Task: estimate the transition-state theory on r2SCAN+rVV10 with PBEsol's prefactor result for an individual Ni adatom at the Hf(0001) B-step with triangular microfacets (remark: this method missed its lab check on barriers; the program warned about an electronic state; the slab's magnetism may be an artefact).
Answer: per-path rate constant for adatom hopping on the terrace at 25 °C 3.3e+09 s⁻¹, per-path rate constant for adatom hopping on the terrace at 100 °C 1.3e+10 s⁻¹ and per-path rate constant for adatom hopping on the terrace at 250 °C 6e+10 s⁻¹